PBEsol ΔSCF on HSE06 geometries run on orthorhombic Hf0.5Zr0.5O2(100) on amorphous SiO2, O atom (bonded to 2 Zr at 2.08 to 2.41 Å and 2 Hf at 2.16 to 2.30 Å; 2.3 Å from the defect's centre; 5.2 Å into the orthorhombic Hf0.5Zr0.5O2 from the interface) at an O vacancy (charge +2; 4.5 Å into the orthorhombic Hf0.5Zr0.5O2 from the interface) in a stack (remark: atoms' shifts narrowly missed their lab check; one small model of the interface; the alloy is an ordered stand-in; includes a wider rearrangement of the stack) finished: O 1s core-level shift vs. the average line in pristine orthorhombic Hf0.5Zr0.5O2 = 0.76 eV, initial-state part of the O 1s shift relative to the mean line inside the orthorhombic Hf0.5Zr0.5O2 without the defect = 0.83 eV, core-hole screening contribution to the O 1s BE shift, referenced to the average over interior sites of defect-free o-Hf0.5Zr0.5O2 = -0.07 eV
r2SCAN ΔSCF run on rhombohedral LaAlO3, nearest-neighbor Mg_Al–V_Al pair, charge -2, atom: O with 1 O at 1.49 Å and 3 La at 2.32 to 3.21 Å, 1.6 Å from the defect (remark: such values missed their lab check) finished: O 1s core-electron binding energy shift (ΔCEBE) relative to the pristine lattice = 1.55 eV, O 1s initial-state CLS vs. defect-free bulk = 1.80 eV, core-hole screening component of the oxygen 1s XPS chemical shift vs. the defect-free crystal = -0.25 eV
LAK ΔSCF on r2SCAN geometries run on stack of HfO2 (monoclinic, (010) orientation) between TiN(001) electrodes with its oxygen content raised by 7.5 atoms/nm², added O atom (bonded to 4 Ti at 2.01 to 2.31 Å; 0.3 Å into the electrode from the electrode's outer plane) at O on N's site (0.3 Å into the electrode from the electrode's outer plane) in a stack (remark: atoms' shifts narrowly missed their lab check; one small model of the interface; the shift's zero is unsure by a few tenths of an eV; includes this model's interface dipole) finished: O 1s core-level shift relative to the mean binding energy 3 to 5.5 Å from the metal in defect-free monoclinic HfO2(010) = -0.43 eV
HSE06 ΔSCF run on a-HfO2 on a-InGaZnO4, O atom (bonded to 1 H at 0.98 Å, 1 Ga at 1.96 Å, 1 Zn at 1.97 Å and 1 In at 2.26 Å; bonded to the added H; 4.9 Å into the amorphous InGaZnO4 from the interface) at an O vacancy with added 2 H (charge +4; 5.5 Å into the amorphous InGaZnO4 from the interface) in a stack (remark: atoms' shifts narrowly missed their lab check; one small model of the interface; includes a wider rearrangement of the stack; atoms move off their sites; the passivant doesn't stay bonded at the defect) finished: E_B(O 1s, with defect) − E_B(O 1s, same atom without defect) = 2.23 eV
HSE06 ΔSCF on r2SCAN+rVV10 geometries run on OH-terminated α-Al2O3(1-102) with terminal and bridging OH densities of 4.1 and 4.1 nm⁻², respectively, O atom (bonded to H and C, and to Al of the surface; accepting an H bond from O, donating an H bond to O) of intact adsorbed EtOH, adsorbate coverage of 0.82 per nm² (remark: not checked against measurements) finished: core-level O 1s binding-energy shift relative to O bonded to H and C in gaseous EtOH = -0.49 eV
HSE06 ΔSCF run on model 2 of an amorphous SiO2 film on amorphous InGaZnO4, O atom (bonded to 1 N at 1.45 Å, 1 Ga at 1.97 Å and 1 In at 2.13 Å; bonded to the added N; 1.6 Å into the amorphous InGaZnO4 from the interface) at an O vacancy with added N (charge +1; 2.2 Å into the amorphous InGaZnO4 from the interface) in a stack (remark: atoms' shifts narrowly missed their lab check; one small model of the interface; includes a wider rearrangement of the stack; atoms move off their sites) finished: O 1s core-electron binding energy shift (ΔCEBE), zeroed at the interior average of the amorphous InGaZnO4 film without the defect = 1.40 eV
LAK ΔSCF on r2SCAN geometries run on amorphous oxide of Ga and Zn in the atomic ratio 1:1, O atom (neighbours Ga at 1.77 Å (which has 4 O), Zn at 1.97 Å (3 O), Zn at 2.01 Å (5 O); 2.84 Å from the defect) at interstitial H (charge -1; as H on metal; nearest metals Zn at 1.7 Å, Zn at 1.7 Å, Zn at 3.2 Å, Ga at 3.3 Å and Ga at 3.3 Å) (remark: not checked against measurements; a learned potential made the glass; usually not the lowest form at this charge; without the cell's charged background, about 0.2 eV higher per unit of positive charge) finished: O 1s chemical shift in binding energy, referenced to the average of all O sites in the defect-free film = -1.41 eV
r2SCAN ΔSCF run on amorphous In-Ga-Zn oxide (In:Ga:Zn = 5:1:6), O atom (of a hydroxyl; neighbours Zn at 2.11 Å (which has 5 O), In at 2.15 Å (5 O); H at 0.968 Å; 0.97 Å from the defect) at interstitial H (charge -1; as a hydroxyl; nearest metals In at 2.7 Å, Zn at 2.7 Å, Ga at 2.8 Å, Zn at 2.8 Å and Zn at 3.3 Å) (remark: a learned potential made the glass; it may ionize in a larger cell; metals trap two of the electrons, and in HSE06 such forms are almost never as stable as charge +1; without the cell's charged background, about 0.2 eV higher per unit of positive charge) finished: O 1s chemical shift in binding energy, referenced to the average of all O sites in the defect-free film = 0.04 eV
r2SCAN ΔSCF on r2SCAN+rVV10 geometries run on hydroxylated monoclinic HfO2(-111), with 2.3 terminal OH, 2.3 bridging OH and 2.3 H2O per nm², O atom (in C4H10AlO; bonded to C and Al, and to Hf of the surface) of the adsorbed product of the step O-H* + AlMe2(OiPr) → O-AlMe(OiPr)* + CH4, coverage 0.76 per nm² (remark: not checked against measurements; the product may have lower forms) finished: O 1s XPS chemical shift vs. the O atom bonded to C and Al in gas-phase dimethylaluminium isopropoxide (DMAI) = -0.26 eV, initial-state part of the O 1s shift (relative to O bonded to C and Al in gaseous AlMe2(OiPr)) = 0.97 eV, final-state (screening) part of the O 1s shift (relative to O bonded to C and Al in gaseous AlMe2(OiPr)) = -1.23 eV
HSE06 ΔSCF on r2SCAN geometries run on melt-quenched amorphous InGaZnO4 (quench rate 3 K/ps), O atom (neighbours Zn at 1.94 Å (which has 4 O), Zn at 2.03 Å (4 O), Zn at 2.11 Å (4 O), In at 2.13 Å (6 O); 3.46 Å from the defect) at an O vacancy (charge +2; the missing O was bonded to 2 In and 2 Zn; nearest metals Zn at 2.1 Å, In at 2.2 Å, In at 2.3 Å, Zn at 2.5 Å and Ga at 2.7 Å) (remark: not checked against measurements; a learned potential made the glass; includes a lasting rearrangement of the glass; without the cell's charged background, about 0.2 eV higher per unit of positive charge) finished: O 1s chemical shift in binding energy, referenced to the average of all O sites in the defect-free film = -0.27 eV
LAK ΔSCF on r2SCAN geometries run on amorphous oxide of Ga and Zn in the atomic ratio 2:1, O atom (neighbours Ga at 1.82 Å (which has 4 O), Ga at 1.92 Å (5 O), Ga at 1.94 Å (4 O); 2.7 Å from the defect) at an O vacancy (charge 0; the missing O was bonded to 2 Ga and 1 Zn; nearest metals Zn at 1.5 Å, Ga at 1.6 Å, Ga at 1.8 Å, Ga at 3.1 Å and Ga at 3.3 Å) (remark: not checked against measurements; a learned potential made the glass) finished: O 1s chemical shift in binding energy, referenced to the average of all O sites in the defect-free film = -0.06 eV
HSE06 ΔSCF on r2SCAN geometries run on α-quartz GeO2, nearest-neighbor Al_Ge–P_Ge pair, charge 0, atom: O with 1 P at 1.50 Å and 1 Al at 1.81 Å, 1.5 Å from the defect (remark: such values missed their lab check) finished: O 1s core-electron binding energy shift (ΔCEBE) relative to the pristine lattice = 0.69 eV